formula, case, method, remark, result
breakdown of Ni(CO)4 already adsorbed on Al/Ni-terminated NiAl(110) into Ni(CO)3* and CO*, -, RPBE//rev-vdW-DF2, "the reactant is unbound in this method, so this means little", "E_TS − E_IS, with the adsorbed reactant as initial state 0.29 eV"
*Ni(CO)3 → *Ni(CO)2 + *CO on the Si-terminated (111) facet of NiSi2, -, rev-vdW-DF2, this method missed its lab check; the saddle has no imaginary mode on a rigid slab; the top lies below the separated reactants or products, "E_TS − E_IS, with the adsorbed reactant as initial state 0.28 eV"
HCO(ads) → CO(ads) + H(ads) on Rh(111) with a preadsorbed CO density of 6.0 nm⁻², supercell area of 1.01 nm², RPBE//rev-vdW-DF2, -, "E_TS − E_IS, with the adsorbed reactant as initial state 0.47 eV; reverse barrier referenced to the products adsorbed separately 1.48 eV; transition-state destabilisation relative to the clean surface, both energies referenced to the gas (positive = less stable) 0.22 eV"
bond scission of adsorbed CHCHO that gives CCHO* and H* on molybdenum (321), -, rev-vdW-DF2, this method missed its lab check, "E_TS − E_IS, with the adsorbed reactant as initial state 0.37 eV"
dissociation of adsorbed AlH(CH3)Cl into Al(CH3)Cl* and H* on Al-terminated RuAl(100), -, optB88-vdW//rev-vdW-DF2, the same calculation in rev-vdW-DF2 missed its lab check, "E_TS − E_IS, with the adsorbed reactant as initial state 0.99 eV; transition-state energy referenced to the vapor-phase reactant -1.30 eV"
the reaction cyclo[CH(SiH)CHCHCHCH]* → cyclo[CH(Si)CHCHCHCH]* + H* on Si-terminated Mo3Si(110), -, rev-vdW-DF2, this method missed its lab check; the top lies below the separated reactants or products, "E_TS − E_IS, with the adsorbed reactant as initial state 0.18 eV"
decomposition of adsorbed Si(CH3)2(CHCH2) to adsorbed Si(CH3)(CHCH2) and adsorbed CH3 on the Cu(111) surface, -, RPBE//rev-vdW-DF2, -, "E_TS − E_IS, with the adsorbed reactant as initial state 1.53 eV"
reaction Ru(Me-amd)2(CO)2* → Ru(CH3NC(CH3)NCH2)(Me-amd)(CO)2* + H* on Ru(10-11), "Me-amd: N,N'-dimethylacetamidinate", optB88-vdW//rev-vdW-DF2, the same calculation in rev-vdW-DF2 missed its lab check, "E_TS − E_IS, with the adsorbed reactant as initial state 0.53 eV; transition-state energy referenced to the vapor-phase reactant -4.68 eV"
the reaction Ti(N(CH3)2)4* → Ti(N(CH3)2)3* + N(CH3)2* on Al-terminated Al3Ti(110), -, rev-vdW-DF2, "this method missed its lab check; the barrier may be too low, as DFT didn't follow the whole path", "E_TS − E_IS, with the adsorbed reactant as initial state 0.46 eV; transition-state energy referenced to the vapor-phase reactant -1.09 eV"
CHNH2* dissociation into NH2* + CH* on the silicon-terminated (210) surface of HfSi (b < c < a setting), -, rev-vdW-DF2, this method missed its lab check, "E_TS − E_IS, with the adsorbed reactant as initial state 0.91 eV"
splitting of chemisorbed CH2C into adsorbed CHC and a hydrogen adatom on Si-terminated WSi2(112) with the tetragonal structure, -, optB88-vdW//rev-vdW-DF2, the same calculation in rev-vdW-DF2 missed its lab check; the surface itself rearranges, "E_TS − E_IS, with the adsorbed reactant as initial state 1.11 eV"
MoO(NH3)Cl4* dissociation to MoOCl4* + NH3* on β-Mo2N(001) (Mo/N termination), -, r²SCAN+rVV10//rev-vdW-DF2, "the same calculation in rev-vdW-DF2 missed its lab check; only an estimate, as no saddle converged; further bonds break past the saddle", "E_TS − E_IS, with the adsorbed reactant as initial state 0.44 eV"
scission of chemisorbed SiF into F and Si adatoms on Si-terminated NbSi2(10-12), -, rev-vdW-DF2, this method missed its lab check; the surface itself rearranges, "E_TS − E_IS, with the adsorbed reactant as initial state 1.26 eV"
the reaction CH3Cl* → CH3* + Cl* on Al-terminated γ-TiAl(110), -, optB88-vdW//rev-vdW-DF2, the same calculation in rev-vdW-DF2 missed its lab check; the program warned about an electronic state, "E_TS − E_IS, with the adsorbed reactant as initial state 0.74 eV; transition-state energy referenced to the vapor-phase reactant 0.38 eV"
"SiHCl_ad → SiH_ad + Cl_ad on TiSi2(021) (C49 phase, Si termination, axes b > c > a)", -, rev-vdW-DF2, this method missed its lab check, "E_TS − E_IS, with the adsorbed reactant as initial state 0.25 eV"
CH3CH* decomposition to CH3* + CH* on an Si-terminated IrSi(011) slab with axes labelled so that b < a < c, -, r²SCAN+rVV10//rev-vdW-DF2, the same calculation in rev-vdW-DF2 missed its lab check, "E_TS − E_IS, with the adsorbed reactant as initial state 2.14 eV"
H2O* → OH* + H* on the N-terminated ε-TaN(10-11) surface, -, RPBE//rev-vdW-DF2, -, "E_TS − E_IS, with the adsorbed reactant as initial state 0.27 eV; transition-state energy referenced to the vapor-phase reactant -0.54 eV"
the reaction Al(iPr-amd)Cl* → Al(iPr-amd)* + Cl* on Al-terminated θ-CuAl2(001), "iPr-amd: N,N'-diisopropylacetamidinate", r²SCAN+rVV10//rev-vdW-DF2, the same calculation in rev-vdW-DF2 missed its lab check, "E_TS − E_IS, with the adsorbed reactant as initial state 0.54 eV"
the reaction cyclo[C(CH3)(SiH2)CHCHCHCH]* → cyclo[C(CH3)(SiH)CHCHCHCH]* + H* on Si-terminated PtSi(011) (axes b < a < c), -, rev-vdW-DF2, this method missed its lab check; the saddle has no imaginary mode on a rigid slab, "E_TS − E_IS, with the adsorbed reactant as initial state 0.71 eV"
reaction Me-amd* → CH3NC(CH3)NCH2* + H* on Ru/Si-terminated CsCl-type RuSi(110), "Me-amd: N,N'-dimethylacetamidinate", RPBE//rev-vdW-DF2, -, "E_TS − E_IS, with the adsorbed reactant as initial state 1.17 eV"
the reaction Hf(HN(CH3)2)(N(CH3)2)(NH)* → Hf(N(CH3)2)(NH)* + HN(CH3)2* on Hf/N-terminated HfN(100), -, optB88-vdW//rev-vdW-DF2, the same calculation in rev-vdW-DF2 missed its lab check; the program warned about an electronic state, "E_TS − E_IS, with the adsorbed reactant as initial state 0.77 eV"
dissociation of adsorbed NH2 into NH* and H* on Si-terminated TaSi2(10-12), -, RPBE//rev-vdW-DF2, the surface itself rearranges, "E_TS − E_IS, with the adsorbed reactant as initial state 1.45 eV"
cyclo[CCCHCHCH]* ⟶ CHCHCHCC* on NiSi(111) with mixed Ni/Si termination, -, optB88-vdW//rev-vdW-DF2, the same calculation in rev-vdW-DF2 missed its lab check; the surface itself rearranges, "E_TS − E_IS, with the adsorbed reactant as initial state 2.11 eV"
the reaction CH3Br* → CH3* + Br* on Si-terminated tetragonal MoSi2(112), -, RPBE//rev-vdW-DF2, -, "E_TS − E_IS, with the adsorbed reactant as initial state 0.64 eV; transition-state energy referenced to the vapor-phase reactant 0.68 eV"
*CH3CH → *CH3 + *CH on the Al-terminated (110) facet of Al3Ta, -, r²SCAN+rVV10//rev-vdW-DF2, the same calculation in rev-vdW-DF2 missed its lab check, "E_TS − E_IS, with the adsorbed reactant as initial state 1.42 eV"
"loss of one H atom from adsorbed CH3N(CH3)CH2CHN(CH2)CH3 to the Al/Co-terminated CoAl(110) surface, leaving CH3N(CH3)CH2CN(CH2)CH3* and H*", -, r²SCAN+rVV10//rev-vdW-DF2, the same calculation in rev-vdW-DF2 missed its lab check; the slab's lower magnetic state isn't used, "E_TS − E_IS, with the adsorbed reactant as initial state 0.44 eV"
reaction cyclo[CH2CH2CH2CHCHCH]* → chd* + H* on N/Ti-terminated TiN(100), "chd: 1,3-cyclohexadiene", optB88-vdW//rev-vdW-DF2, the same calculation in rev-vdW-DF2 missed its lab check, "E_TS − E_IS, with the adsorbed reactant as initial state 1.24 eV"
"loss of one H atom from adsorbed AlH(CH3)2Br to the Al/Sc-terminated Al3Sc(111) surface, leaving Al(CH3)2Br* and H*", -, optB88-vdW//rev-vdW-DF2, "the same calculation in rev-vdW-DF2 missed its lab check; only an estimate, as no saddle converged", "E_TS − E_IS, with the adsorbed reactant as initial state 0.00 eV"
HF* → F* + H* on F-precovered Ir(211) (14.6 F atoms/nm²), supercell area of 1.09 nm², r²SCAN+rVV10//rev-vdW-DF2, "the same calculation in rev-vdW-DF2 missed its lab check on clean surfaces' barriers; an adsorbed state may be short-lived; the layer has a lower arrangement that the search missed; the layer rearranges into a higher form than its reference, and a lower one may exist; only an estimate, as no saddle converged", "E_TS − E_IS, with the adsorbed reactant as initial state 1.29 eV"
transfer of SiI3 from adsorbed cyclo[C(CH2CH3)(SiI3)CHCHCHCH] to the Si-terminated (111) face of CoSi2 to leave an adsorbed EtCp ligand, -, r²SCAN+rVV10//rev-vdW-DF2, the same calculation in rev-vdW-DF2 missed its lab check, "E_TS − E_IS, with the adsorbed reactant as initial state 0.83 eV; transition-state energy referenced to the vapor-phase reactant 0.00 eV"